{"compound": "trigonal AlIn5N6", "space_group": "P3m1", "system": "N-site S (S_N) (site 6 of 6), 1 out of 18", "method": "PBEsol", "unit cell dimension a [Å]": 3.495, "unit-cell parameter c [Å]": 17.16, "average distance from the dopant site to its 4 nearest neighbors [Å]": 2.498, "relative variation of the volume per atom [%]": 3.260}
{"compound": "rhombohedral CuIrSc4Zn2", "space_group": "R-3m", "system": "Sc-site Zr (Zr_Sc) (next to 1 Cu, 3 Ir and 4 Zn), 1 out of 16", "method": "r2SCAN", "unit cell dimension a [Å]": 4.633, "unit-cell parameter c [Å]": 22.69, "average distance from the dopant site to its 8 nearest neighbors [Å]": 2.831, "relative variation of the volume per atom [%]": 0.297}
{"compound": "rhombohedral ordered CoGe0.25Si0.75", "space_group": "R3", "method": "PBEsol", "unit cell dimension a [Å]": 6.253, "unit-cell parameter c [Å]": 7.709}
{"compound": "rhombohedral ordered Cd0.6Hg0.4Te", "space_group": "R3m", "system": "Cd-site Ga (Ga_Cd) (site 3 of 3), x_Ga = 11.1%", "method": "PBE", "unit cell dimension a [Å]": 4.710, "unit-cell parameter c [Å]": 56.91, "average distance from the dopant site to its 4 nearest neighbors [Å]": 2.773, "relative variation of the volume per atom [%]": -0.249}